Calculated properties

[r²SCAN] V_O with added F near the a-Al2O3/a-InGaZnO4 interface, 2.5 Å into the a-InGaZnO4 from interface 2 (remark: one site in one model; a nearby site is lower; a lower state of another sort isn't counted; a lower structure may be missing; not checked against measurements): binding energy (positive if bound) relative to interstitial F 6.3 Å into the amorphous InGaZnO4, Fermi level at the VBM of amorphous InGaZnO4 = 1.69 eV